[DFT (PBEsol)] AlGaPSb(11-20) slab (space group P3m1, trigonal), film thickness 16.4 Å: γ_surf = 0.42 J/m²
[HSE06@PBE] AlGa2As3 (space group P3m1): calculated lowest direct bandgap = 1.542 eV